Calculations on the band of the rock of CH3 bonded to N (the 2nd highest in wavenumber of 3 such; 3 modes per cell) at the reacting site after the step O-H* + HfCp(NMe2)3 → O-Hf(NMe2)3* + CpH on α-cristobalite SiO$_{2}$(101) surface with 4.9 single silanol groups per nm² (1.6 nm² cell) with rev-vdW-DF2 (remark: not checked against measurements; the product may have lower forms) yield a surface-normal component of the infrared intensity per cell of 3.9 km/mol.